Calculated properties

Within GGA-PBEsol, Ag hopping between interstitial positions in hafnium oxide (#29) (path: the lowest for long-range travel along one line, charge +1) (remark: not checked against measurements) is found to have an E_m of 1.17 eV.
The point defect Va_Al in Al3Ru2 (#139) was studied in GGA-PBEsol (remark: the same calculation in r2SCAN missed its lab check on diffusion in compounds; uses lower magnetic states in which it wasn't relaxed), where its migration barrier in the basal plane equals 0.82 eV and its E_a for diffusion in the a–b plane, formation energy included, stoichiometric material at 300 °C equals 3.05 eV.